Computed values

Task: estimate the r²SCAN+rVV10 result for an m-Hf0.5Zr0.5O2 (110) slab in vacuum (P21/c, 8 cation layers) (3 HCl adsorbed on each side of the slab per 38 Å² cell, alternating Hf and Zr cation planes) (remark: not checked against measurements; sensitive to the arrangement of H).
Answer: mean bond length of Cl bound to 1 cation (at the face with the higher vacuum level) 2.50 Å, mean Bader charge of Cl bound to 1 cation (at the face with the higher vacuum level) -0.66 e, average bond length d_avg of Cl coordinated to 2 metal atoms at the surface with higher E_vac 2.56 Å, average Bader charge of 2-fold cation-coordinated chlorine at the higher-vacuum-level surface -0.67 e, average bond length d_avg of O coordinated to 3 metal atoms at the surface with higher E_vac 2.08 Å and average Bader charge of 3-fold cation-coordinated oxygen at the higher-vacuum-level surface -1.29 e